Computed values

Q: What does r²SCAN give for Ti2RuSi (Cmcm)?
A: The crystal density is 6.34 g/cm^3, the energy above the convex hull of competing phases is 43 meV per atom, the cohesive energy is 5.89 eV atom⁻¹ and the DOS at the Fermi level is 0.39 per eV per atom.

Q: What does r²SCAN give for AlScMg3N4 (R-3m)?
A: The crystal density is 3.17 g/cm^3, the energy above the convex hull of competing phases is 84 meV per atom and the cohesive energy is 4.82 eV atom⁻¹.

Q: What does r²SCAN give for TaTiAlO6 (P42nm)?
A: The crystal density is 6.30 g/cm^3, the energy above the convex hull of competing phases is 25 meV per atom and the cohesive energy is 6.90 eV atom⁻¹.

Q: What does r²SCAN+rVV10 give for Zn2RuRe2P3 (Pnma)?
A: The crystal density is 10.57 g/cm^3, the cohesive energy is 4.85 eV atom⁻¹ and the DOS at the Fermi level is 0.421 per eV per atom.

Q: What does r²SCAN give for MgSi5 (P31m)?
A: The crystal density is 2.29 g/cm^3, the energy above the convex hull of competing phases is 56 meV per atom and the cohesive energy is 4.17 eV atom⁻¹.

Task: estimate the r²SCAN+rVV10 result for TeO (P21).
Answer: crystal density 5.45 g/cm^3, energy above the convex hull of competing phases 73 meV per atom and cohesive energy 3.44 eV atom⁻¹
Experiment gives TeO (amorphous) a density of 5.68 g/cm³.

Q: What does r²SCAN give for Co2Nb2BaAs4 (P-6m2)?
A: The crystal density is 6.51 g/cm^3, the energy above the convex hull of competing phases is 150 meV per atom, the cohesive energy is 4.53 eV atom⁻¹ and the DOS at the Fermi level is 0.45 per eV per atom.

Q: What does r²SCAN give for Mo2YLaN6 (C2/c)?
A: The crystal density is 5.49 g/cm^3, the energy above the convex hull of competing phases is -46 meV per atom and the cohesive energy is 5.96 eV atom⁻¹.

Task: estimate the r²SCAN result for Sn2Sr5Ge (I4/mcm).
Answer: crystal density 4.25 g/cm^3, energy above the convex hull of competing phases 78 meV per atom, cohesive energy 3.09 eV atom⁻¹ and DOS at the Fermi level 0.47 per eV per atom

Task: estimate the r²SCAN result for Sn5CoLi2 (I-42d).
Answer: crystal density 5.60 g/cm^3, energy above the convex hull of competing phases 171 meV per atom, cohesive energy 3.02 eV atom⁻¹ and DOS at the Fermi level 0.13 per eV per atom

Task: estimate the r²SCAN result for Ga3O4 (C2/m).
Answer: crystal density 5.67 g/cm^3, energy above the convex hull of competing phases 49 meV per atom and cohesive energy 4.79 eV atom⁻¹

Task: estimate the r²SCAN result for AlTaO4 (aluminum tantalate) (I41/a).
Answer: crystal density 7.86 g/cm^3, energy above the convex hull of competing phases 58 meV per atom and cohesive energy 6.97 eV atom⁻¹
As measured, AlTaO4 (alumotantite, Pbcn) has a density of 7.47 g/cm³.

Task: estimate the r²SCAN result for LaAlO3 (lanthanum aluminate) (C2/c).
Answer: crystal density 4.92 g/cm^3, energy above the convex hull of competing phases 139 meV per atom and cohesive energy 6.69 eV atom⁻¹
Experimentally, LaAlO3 (pseudocubic perovskite, R-3c) has a density of 6.51 g/cm³ (single crystal, 298 K).

Q: What does r²SCAN give for LiLaHf2N4 (Cmcm) (no spin)?
A: The crystal density is 9.43 g/cm^3 and the cohesive energy is 6.41 eV atom⁻¹.

Task: estimate the r²SCAN result for BaMnSc2S5 (Pbam).
Answer: crystal density 3.63 g/cm^3 and cohesive energy 5.14 eV atom⁻¹

Task: estimate the r²SCAN+U result for Cu3CaO4 (Pm-3n).
Answer: crystal density 5.71 g/cm^3

Task: estimate the r²SCAN+U result for Mo5Cr2YO12 (R3).
Answer: crystal density 6.11 g/cm^3

Task: estimate the r²SCAN result for CrSe (chromium(II) selenide) (P4/nmm).
Answer: crystal density 4.78 g/cm^3, energy above the convex hull of competing phases 168 meV per atom and cohesive energy 3.56 eV atom⁻¹
As measured, CrSe (P63/mmc) has a density of 6.1 g/cm³.

Q: What does r²SCAN give for RuO3 (Pm-3m)?
A: The crystal density is 4.83 g/cm^3, the cohesive energy is 4.44 eV atom⁻¹ and the DOS at the Fermi level is 0.453 per eV per atom.

Task: estimate the r²SCAN+rVV10 result for ordered In0.5Al0.5Bi (Pna21).
Answer: crystal density 6.70 g/cm^3, energy above the convex hull of competing phases 24 meV per atom, cohesive energy 2.87 eV atom⁻¹ and DOS at the Fermi level 0.00 per eV per atom

Q: What does r²SCAN give for W4YB (P21/c)?
A: The crystal density is 13.98 g/cm^3, the energy above the convex hull of competing phases is 32 meV per atom, the cohesive energy is 7.17 eV atom⁻¹ and the DOS at the Fermi level is 0.39 per eV per atom.

Task: estimate the r²SCAN result for Al2CoFe (P4/mmm).
Answer: crystal density 5.86 g/cm^3, energy above the convex hull of competing phases 15 meV per atom, cohesive energy 4.52 eV atom⁻¹ and DOS at the Fermi level 0.26 per eV per atom

Task: estimate the r²SCAN result for SrAgAuGe (Pmm2).
Answer: crystal density 8.34 g/cm^3, energy above the convex hull of competing phases 13 meV per atom, cohesive energy 3.54 eV atom⁻¹ and DOS at the Fermi level 0.36 per eV per atom

Task: estimate the r²SCAN+rVV10 result for Ga3Te2 (P-3m1).
Answer: crystal density 5.40 g/cm^3, energy above the convex hull of competing phases 24 meV per atom, cohesive energy 3.13 eV atom⁻¹ and DOS at the Fermi level 0.05 per eV per atom

Task: estimate the r²SCAN+U result for FeNi6O7 (Amm2).
Answer: crystal density 6.62 g/cm^3

Task: estimate the r²SCAN+U result for MnLiF3 (R3c).
Answer: crystal density 3.60 g/cm^3 and energy above the convex hull of competing phases 18 meV per atom

Q: What does r²SCAN give for ZnYbCl5 (P-1)?
A: The crystal density is 3.12 g/cm^3 and the cohesive energy is 3.33 eV atom⁻¹.

Q: What does r²SCAN give for BeAu (Cmcm)?
A: The crystal density is 13.36 g/cm^3, the cohesive energy is 3.70 eV atom⁻¹ and the DOS at the Fermi level is 0.23 per eV per atom.

Task: estimate the r²SCAN result for CuY3O5 (P31m).
Answer: crystal density 4.96 g/cm^3, energy above the convex hull of competing phases 86 meV per atom and cohesive energy 6.61 eV atom⁻¹

Task: estimate the r²SCAN result for Fe6YCa2P6 (I4/mmm).
Answer: crystal density 5.30 g/cm^3, cohesive energy 4.56 eV atom⁻¹ and DOS at the Fermi level 0.393 per eV per atom

Q: What does r²SCAN+rVV10 give for gamma-indium(III) selenide?
A: The crystal density is 5.36 g/cm^3, the energy above the convex hull of competing phases is -20 meV per atom and the cohesive energy is 3.35 eV atom⁻¹.
Experiment gives In2Se3 (hexagonal) a density of 5.8 g/cm³ (298 K). Experiment gives In2Se3 (phase not stated) a cohesive energy of 3.05 eV per atom (heats of formation).

Q: What does r²SCAN+rVV10 give for Ga2TeSe2 (I41md)?
A: The crystal density is 4.99 g/cm^3, the energy above the convex hull of competing phases is -10 meV per atom and the cohesive energy is 3.39 eV atom⁻¹.